First-principles data

PBEsol + Boltzmann transport run on hcp Ru(10-11) roughened by a half-monolayer strip of its own atoms between two straight steps, cut with its top layer 0.34 Å above the next, steps about 14.6 Å apart, 79 Å² surface cell (remark: the same calculation in r2SCAN missed its lab check) finished: surface diffuseness 1 − p (0 = fully specular) = 0.651, Δρ·d per surface, thick-film limit, averaged over current directions = 5.89 μΩ cm nm, size-effect resistivity increase × thickness for one surface (thick film, J ∥ [1-210], J ∥ steps) = 4.12 μΩ cm nm, product of film thickness and extra resistivity from each surface of a thick film, in the [10-1-2] direction across the step edges = 7.67 μΩ cm nm
a collision-limit estimate on ωB97M(2)//PBE0-D3(BJ) run on gas-phase reaction IrCp(CO)(NMe3) → IrCp(NMe3) + CO (remark: not checked against measurements; a species has a lower, rearranged form) finished: log10 of an upper bound on the high-pressure rate constant in s⁻¹ at 200 °C = -13.0, log10 of an upper bound on the high-pressure rate constant in s⁻¹ at 300 °C = -7.4, log10 of an upper bound on the high-pressure rate constant in s⁻¹ at 400 °C = -3.5